First-principles data

According to r²SCAN+rVV10, one Au atom on free-standing monolayer 1H-MoS2 with one S vacancy in the upper face, at 6% biaxial tension (at the transition state for passing through) (remark: the highest hop lies on one face, not in the crossing) has a z (mid-plane of the sheet = 0) of -2.91 Å, an Au Bader charge of 0.10 e, a local magnetic moment on the Au atom from Hirshfeld partitioning of 0.31 Bohr magnetons, a total magnetization of 3 Bohr magnetons, a d_min(Au–S) of 2.38 Å and a d_min(Au–Mo) of 2.83 Å. At the r²SCAN+rVV10 level, an Ag adatom on a free-standing 1H-MoS2 monolayer with a single top-side S vacancy, biaxially stretched by 6% (where it lands from below) (remark: this method missed its lab check) shows a z (mid-plane of the sheet = 0) of -3.04 Å.